compound & system & method & remark & result \\
\hline
reaction Ni(dmap)* → Ni(CH3N(CH3)CH2C(CH3)O)* + H* on Ni/Si-terminated NiSi(010) (axes b < a < c) & dmap: 1-dimethylamino-2-propoxide & rev-vdW-DF2 & this method puts whole depositions too far uphill & surface reaction energy ΔE, each adsorbate in its own cell 0.17 eV \\
bare NiAl(110) & reaction Hf(NMe2)4 → Hf(NMe2)3* + NMe2* (Hf(NMe2)4 = tetrakis(dimethylamido)hafnium), 0.92 nm² cell & rev-vdW-DF2//r²SCAN+rVV10 & not checked against measurements & energy of the adsorbed products relative to the separated reactants -1.43 eV \\
amorphous HfO$_2$ with 6.7 OH/nm² & reaction O-H* + Hf(MeCp)2Me(OMe) → O-Hf(MeCp)2Me* + MeOH (Hf(MeCp)2Me(OMe) = methoxo(methyl)bis(methylcyclopentadienyl)hafnium) at a full inhibitor layer of acetylacetone (enol) (bound by Hacac + OH* → C5H7O2* + H2O; 3.3 per nm²), less one molecule per cell,, 1.19 nm² surface unit cell & ωB97M-V//r²SCAN+rVV10 & not checked against measurements; a surface atom is drawn up, over an unknown barrier; one patch of a glass that a learned potential made & overall reaction energy, separated reactants to separated products 0.40 eV \\
c-[C(CC)CCH(O)CHCHCH]* + O* → c-[C(CC)CCH(O)CCHCH]* + OH* on Mo(111) & - & rev-vdW-DF2 & not checked against measurements & surface reaction energy ΔE, each adsorbate in its own cell 0.99 eV \\
amorphous Al$_2$O$_3$ with 7.2 OH/nm² & reaction O-H* + hexyne → O-(hexyne·H)* (hexyne = 3-hexyne), 1.11 nm² surface unit cell & rev-vdW-DF2//r²SCAN+rVV10 & not checked against measurements; includes a surface proton's move; one patch of a glass that a learned potential made; the slab has a lower form & annealed-surface reaction energy, separated reactants to adsorbed products -0.60 eV \\
transfer of one Cl atom from adsorbed SiClN(C(CH$_3$)(NCH(CH$_3$)$_2$))(CH(CH$_3$)$_2$) to the Ni-terminated δ-Ni$_2$Si(100) surface (cell axes b < a < c) to leave adsorbed SiN(C(CH$_3$)(NCH(CH$_3$)$_2$))(CH(CH$_3$)$_2$) & - & r²SCAN+rVV10//rev-vdW-DF2 & not checked against measurements; the surface itself rearranges & surface reaction energy ΔE, each adsorbate in its own cell -0.13 eV \\
splitting of CH$_3$CH(CH$_3$)NCHCNCH(CH$_3$)CH$_3$* into CH$_3$CH(CH$_3$)NCHC* and CH$_3$CH(CH$_3$)N* on the CoSi$_2$(111) surface with silicon as the outermost layer & - & rev-vdW-DF2 & not checked against measurements & surface reaction energy ΔE, each adsorbate in its own cell 0.50 eV \\
amorphous SiO$_2$ with 4.1 OH/nm² & reaction O-H* + Hf(NMe2)4 → O-Hf(NMe2)3* + HNMe2 (Hf(NMe2)4 = tetrakis(dimethylamido)hafnium) at a full inhibitor layer of butylphosphonic acid (bound by BuPO3H2 + OH* → PC4H10O3* + H2O; 3.4 per nm²), less one molecule per cell,, 1.45 nm² surface unit cell & rev-vdW-DF2//r²SCAN+rVV10 & not checked against measurements; one patch of a glass that a learned potential made; the slab has a lower form & energy of the adsorbed products relative to the separated reactants -0.69 eV \\
bare TiN(100) & reaction [CHO2]* + MoO2Cl2 → Cl* + [CHO2]MoO2Cl* at a full inhibitor layer of HCOOH (bound by HCOOH → CHO2* + ½ H2; 5.6 per nm²), 1.78 nm² cell & rev-vdW-DF2//r²SCAN+rVV10 & not checked against measurements; in the adsorbed product the ligand only bridges to the surface & energy of the adsorbed products relative to the separated reactants -0.04 eV \\
hydroxylated m-ZrO$_2$(-111) with 4.5 × 10¹⁴ bridging OH/cm² & reaction C4H12NSi* + H2O → C4H13NOSi + H* at a full inhibitor layer of bis(dimethylamino)dimethylsilane (bound by SiMe2(NMe2)2 + H* → SiC4H12N* + C2H7N; 2.3 per nm²), 1.33 nm² surface unit cell & ωB97M-V//r²SCAN+rVV10 & r2SCAN+rVV10 missed its lab check on layers' densities and losses & energy of the adsorbed products relative to the separated reactants -0.09 eV; overall reaction energy, separated reactants to separated products 1.41 eV; energy of the separated products relative to the separated reactants, with surface annealing 1.25 eV; gaseous product desorption energy 1.49 eV \\
bare Cu(111) & reaction HfI4 → HfI3* + I* at a full inhibitor layer of ethanol (bound by EtOH → C2H5O* + ½ H2; 4.7 per nm²), 1.48 nm² cell & rev-vdW-DF2//r²SCAN+rVV10 & not checked against measurements; a product has no bond to the surface, and might desorb; includes a rearrangement of the surface; the inhibitors move aside, over an unknown barrier & energy of the adsorbed products relative to the separated reactants -2.28 eV \\
bare cubic TaN(100), distorted & reaction MoF6 → MoF5* + F*, 1.54 nm² surface unit cell & rev-vdW-DF2//r²SCAN+rVV10 & not checked against measurements; its electronic state is in doubt; the ideal slab's distortion is peculiar to this cell & energy of the adsorbed products relative to the separated reactants -7.28 eV \\
(2×1)-reconstructed Si(100) with each dimer capped by one OH and one H (OH groups all on the same side of the row) & reaction MoO2Cl2 → MoOCl2(H)* + O* (in which the surface's Si-Si bond parts, with what it took from the surface in brackets), 1.18 nm² surface unit cell & r²SCAN+rVV10 & not checked against measurements; other bonds change too & energy of the adsorbed products relative to the separated reactants -2.15 eV \\
a-Zr$_2$Al$_2$O$_7$ & reaction Zr-O + H2O → Zr-OH + H-O of one molecule with one Zr-O bond, breaking one 2.18 Å bond, chosen for its low saddle-point energy, between an attacked Zr with 6 O ligands and a leaving O linking 3 Zr at 104° and 133° to the bond & r²SCAN on r²SCAN+rVV10 geometries & the same calculation in r2SCAN+rVV10 missed its lab check on reaction energies; a learned potential made the glass; other bonds change too; the search is unsure in glasses with a metal; the attacked bond doesn't fully break & reaction energy relative to the gas-phase molecule and the pristine glass (negative = exothermic) -0.24 eV \\
reaction of adsorbed EtCp with adsorbed O to form cyclo[C(CHCH$_3$)CHCHCHCH]* and OH* on the Ir(111) surface & - & RPBE//rev-vdW-DF2 & not checked against measurements & surface reaction energy ΔE, each adsorbate in its own cell -0.16 eV \\
elementary step Rh(CF$_3$C(O)CC(CF$_3$)O)(CO)$_2$* → Rh(CO)$_2$* + CF$_3$C(O)CC(CF$_3$)O* over the Rh(111) slab & - & rev-vdW-DF2 & this method puts whole depositions too far uphill & surface reaction energy ΔE, each adsorbate in its own cell 0.03 eV \\
the reaction SiH3F* → SiH3* + F* on Si-terminated Mo3Si(110) & - & rev-vdW-DF2 & not checked against measurements & surface reaction energy ΔE, each adsorbate in its own cell 0.29 eV \\
amorphous organosilicate dielectric (SiCOH) with a CH$_2$ bridge fraction of 0.25 (model composition Si$_{32}$C$_{16}$O$_{48}$H$_{32}$) & reaction Si-O + H2 → Si-H + H-O of one molecule with one Si-O bond, attack on Si bonded to 4 O, cleaving one typical 1.63 Å bond to O that bridges 2 Si at 144° & rev-vdW-DF2 on r²SCAN+rVV10 geometries & the same calculation in r2SCAN+rVV10 missed its lab check on reaction energies; the glass is a bond-switching model & reaction energy relative to the gas-phase molecule and the pristine glass (negative = exothermic) 1.49 eV \\
reaction Ti(N(CH3)2)Cl* → Ti(N(CH3)2)* + Cl* on Si-terminated C54-TiSi2(111) & - & RPBE//rev-vdW-DF2 & this method puts whole depositions too far uphill & surface reaction energy ΔE, each adsorbate in its own cell 0.49 eV \\
4H-SiC(0001) with 1 ML of H (one atop each surface Si) & reaction Si-H* + MoOCl4 → Si-MoOCl3* + HCl, 0.98 nm² surface unit cell & optB88-vdW//r²SCAN+rVV10 & not checked against measurements; a structure isn't fully relaxed; on the hexagonally stacked one of this polytype's two terraces; the product isn't quite the equation's & energy of the adsorbed products relative to the separated reactants 1.52 eV \\
a-As$_2$Se$_3$ & reaction As-As + H2O → As-OH + H-As of one molecule with one As-As bond, arithmetic mean across 3 typical bonds & r²SCAN+rVV10 & this method missed its lab check on reaction energies; a learned potential made the glass; many such bonds gave no path; at some sites the attacked bond doesn't fully break & reaction energy relative to the gas-phase molecule and the pristine glass (negative = exothermic) 0.90 eV \\
reaction Ru(CO)* → Ru* + CO* on Ru/Si-terminated CsCl-type RuSi(110) & - & optB88-vdW//rev-vdW-DF2 & this method puts whole depositions too far uphill & surface reaction energy ΔE, each adsorbate in its own cell 0.26 eV \\
Pt(111) with 3.7×10¹⁴ F/cm² on its terrace & etch step *PtF2 + *F → PtF3(g) (the Pt is an adatom, and takes F from the terrace), surface unit cell of 1.07 nm² & RPBE//r²SCAN+rVV10 & not checked against measurements; its electronic state is in doubt; the open-shell product is less sure & reaction energy with the separated products as the final state 1.33 eV; energy change on desorption of the gaseous product 1.75 eV \\
clean Si(001)-(2×1) with a top layer of Ge & reaction Bi (adatom) + Ge (top layer) → Bi (top layer) + Ge (adatom) (an adatom's exchange into the top layer), surface cell area 2.36 nm² & HSE06-D3(BJ)//r²SCAN+rVV10 & not checked against measurements & reaction energy ΔE -0.23 eV \\
reaction W((CH3)3CN)2(N(CH3)2)2* → W((CH3)3CN)2(N(CH3)2)* + N(CH3)2* on W(110) & - & RPBE//rev-vdW-DF2 & this method puts whole depositions too far uphill & surface reaction energy ΔE, each adsorbate in its own cell -1.41 eV \\
SrO termination of the clean tetragonal SrTiO$_3$(001) surface & etch step PF3(g) → F (on 3 Sr and 1 Ti) + PF2 (on 1 O and 2 Sr) (PF3 breaking its P-F bond), surface unit cell of 1.21 nm² & rev-vdW-DF2//r²SCAN+rVV10 & not checked against measurements & energy change from the separated reactants to the product -2.87 eV \\
amorphous Si$_3$N$_4$ film surface with NH$_2$ and NH site densities of 4.3 and 4.3 nm⁻², respectively & reaction N-H* + AlHMe2 → N-AlHMe* + CH4 (AlHMe2 = hydridodimethylaluminium), 1.16 nm² surface unit cell & HSE06-D3(BJ)//r²SCAN+rVV10 & not checked against measurements; its edge-sharing tetrahedra may be unusually reactive; one patch of a glass that a learned potential made; the slab has a lower form & energy of the adsorbed products relative to the separated reactants -2.28 eV; overall reaction energy, separated reactants to separated products -2.07 eV; gaseous product desorption energy 0.22 eV \\
surface reaction MoO$_2$(HCl)N(ads) → MoO$_2$N(ads) + HCl(ads) on Mo/N-terminated β-Mo$_2$N(001) & - & optB88-vdW//rev-vdW-DF2 & this method puts whole depositions too far uphill & surface reaction energy ΔE, each adsorbate in its own cell -0.15 eV \\
Al(C$_2$H$_5$)$_2$Cl* → Al(C$_2$H$_5$)Cl* + C$_2$H$_5$* on Al-terminated θ-CuAl$_2$(001) & - & r²SCAN+rVV10//rev-vdW-DF2 & this method puts whole depositions too far uphill & surface reaction energy ΔE, each adsorbate in its own cell -0.03 eV \\
Ag(111) with 3.5×10¹⁴ F/cm² on its terrace & etch step *AgF + *F → AgF2(g) (the Ag is an adatom, and takes F from the terrace), surface unit cell of 1.15 nm² & RPBE//r²SCAN+rVV10 & not checked against measurements & energy change of the surface reaction up to the adsorbed products, without desorption -0.21 eV; ΔE$_{reaction}$ (product adsorbed, most stable form found) -0.27 eV \\
CH$_2$CHCH* → CH$_2$CHC* + H* on Ru(0001) & - & rev-vdW-DF2 & not checked against measurements & surface reaction energy ΔE, each adsorbate in its own cell -0.35 eV \\
the reaction AlBr2Cl* → AlBrCl* + Br* on Al-terminated Al3Ti(110) & - & rev-vdW-DF2 & this method puts whole depositions too far uphill & surface reaction energy ΔE, each adsorbate in its own cell 0.10 eV \\